First-principles data

InGa2Zn [Pmmm] was studied in DFT (PBEsol), where its density of states within about 0.2 eV of the Fermi energy equals 0.365 states/eV per atom, its average electron speed at the Fermi level equals 10.08 10⁵ m/s, its Hill shear modulus equals 11.71 GPa, its Young's modulus (Voigt–Reuss–Hill average) equals 32.88 GPa, its orientationally averaged unscreened plasma frequency equals 9.245 eV and its direction-averaged resistivity scaling figure of merit (ρ0λ) equals 7.802 10⁻¹⁶ Ω m².
VRuCoSi3 [R3m] was studied in N12, where its density of states within about 0.2 eV of the Fermi energy equals 0.744 states/eV per atom.
Within OFR2, trigonal CuInSb [P3m1] (lattice fixed to that of AuInSb) (remark: doubtful: it relaxed to a cell whose proportions differ from the given one's by over 8%) is found to have a density of states within about 0.2 eV of the Fermi energy of 0.512 states/eV per atom and an average electron speed at the Fermi level of 8.544 10⁵ m/s.
MnP-type PdSi [Pnma] (-3% biaxial strain in the (001) plane) was studied in r2SCAN meta-GGA, where its density of states within about 0.2 eV of the Fermi energy equals 0.275 states/eV per atom, its strain energy Es equals 19.51 meV/atom and its average in-plane stress (tensile positive) equals -7.138 GPa.
orthorhombic Ba2MnO3 [Immm] (lattice fixed to that of Sr2MnO3) was studied in r2SCAN meta-GGA, where its density of states within about 0.2 eV of the Fermi energy equals 0.121 states/eV per atom, its near-EF spin polarization equals 24.04 % and its max. atomic spin moment ms equals 2.975 Bohr magnetons.
Within DFT-LDA, tetragonal TaZn3 [P4/mmm] is found to have a density of states within about 0.2 eV of the Fermi energy of 0.245 states/eV per atom.
Within r²SCAN+SOC, rhombohedral BaPdCuGa [R3m] (-3% isotropic strain within the (0001) plane) is found to have a density of states within about 0.2 eV of the Fermi energy of 0.578 states/eV per atom, an average electron speed at the Fermi level of 5.504 10⁵ m/s and an average in-plane stress (tensile positive) of -4.394 GPa.
tetragonal MgMnNi4Au2N2 [I4/mmm] was studied in HSE03 (remark: not the ground state), where its density of states within about 0.2 eV of the Fermi energy equals 0.161 states/eV per atom, its near-EF spin polarization equals -17.47 % and its max. atomic spin moment ms equals 3.487 Bohr magnetons.
Ga5N4 [R-3m] was studied in DFT-LDA, where its density of states within about 0.2 eV of the Fermi energy equals 0.055 states/eV per atom.
tetragonal YZnNiSn2 [I-4m2] was studied in r²SCAN+rVV10, where its density of states within about 0.2 eV of the Fermi energy equals 0.232 states/eV per atom.
tetragonal Ta2VRh [P4/mmm] was studied in rSCAN, where its density of states within about 0.2 eV of the Fermi energy equals 0.818 states/eV per atom and its average electron speed at the Fermi level equals 3.459 10⁵ m/s.
tetragonal Ti4WGa3 [P4/mmm] was studied in HSE06 hybrid DFT, where its density of states within about 0.2 eV of the Fermi energy equals 0.337 states/eV per atom.
tetragonal Pt [I4/mmm] was studied in DFT (PBEsol), where its density of states within about 0.2 eV of the Fermi energy equals 1.097 states/eV per atom and its average electron speed at the Fermi level equals 6.698 10⁵ m/s.
monoclinic Al4NPBi2 [Pm] was studied in HSE06 hybrid DFT, where its density of states within about 0.2 eV of the Fermi energy equals 0.160 states/eV per atom.
Within HSE06 hybrid DFT, cubic PdAg7 [Fm-3m] is found to have a density of states within about 0.2 eV of the Fermi energy of 0.202 states/eV per atom.
Within r²SCAN+D3(BJ), trigonal CuGaSTe [P-3m1] is found to have a density of states within about 0.2 eV of the Fermi energy of 0.619 states/eV per atom.
CaPd2As2 [I4/mmm] was studied in DFT (PBEsol), where its density of states within about 0.2 eV of the Fermi energy equals 0.365 states/eV per atom, its Hill shear modulus equals 29.53 GPa, its Young's modulus (Voigt–Reuss–Hill average) equals 80.71 GPa, its single-crystal elastic constant C11 equals 146.8 GPa, its single-crystal elastic constant C12 equals 57.61 GPa and its single-crystal elastic constant C13 equals 88.18 GPa.
Within SCAN+rVV10, rhombohedral MgRh5 [R32] (at p = 3 GPa) is found to have a density of states within about 0.2 eV of the Fermi energy of 1.293 states/eV per atom.
trigonal Y3AgZn2 [P-3m1] was studied in r2SCAN meta-GGA, where its density of states within about 0.2 eV of the Fermi energy equals 0.768 states/eV per atom, its orientationally averaged unscreened plasma frequency equals 3.875 eV, its ab-plane unscreened plasma frequency equals 4.068 eV, its Drude plasma frequency for light polarized along c equals 3.455 eV, its direction-averaged resistivity scaling figure of merit (ρ0λ) equals 14.68 10⁻¹⁶ Ω m² and its (ρλ)_ab equals 13.40 10⁻¹⁶ Ω m².
orthorhombic HfTa2C3 [Immm] was studied in DFT-LDA, where its density of states within about 0.2 eV of the Fermi energy equals 0.275 states/eV per atom.
Within LDA (VWN), Heusler ZrRu2Sn is found to have a density of states within about 0.2 eV of the Fermi energy of 0.124 states/eV per atom.
CaZrP2 [R-3m] was studied in GAM, where its density of states within about 0.2 eV of the Fermi energy equals 0.136 states/eV per atom.
cubic MnPb4 [Im-3m] was studied in DFT-LDA, where its density of states within about 0.2 eV of the Fermi energy equals 0.641 states/eV per atom, its near-EF spin polarization equals -7.92 % and its max. atomic spin moment ms equals 3.222 Bohr magnetons.
tetragonal ScCdPt2In2 [P-4m2] was studied in r²SCAN+SOC, where its density of states within about 0.2 eV of the Fermi energy equals 0.645 states/eV per atom.